interstitial N at the Σ11 (113)[1-10] symmetric tilt grain boundary in L12 Al3Sc, 0.9 solute atoms/nm²
functional: DFT (PBEsol)
remark: not checked against measurements
segregation energy relative to the equivalent site in bulk Al₃Sc (negative if bound), most stable site: -0.56 eV